DFT results

1. zinc-blende AlAs (space group #216), V<sub>Al</sub>–Si<sub>Al</sub> complex, defect charge -2, Cs point symmetry: HSE06 at r2SCAN's lattice mean bond length d_Si–As from the defect Si to its 4 nearest As atoms (64-atom host supercell, 1×1×1 k-mesh) 2.400 Å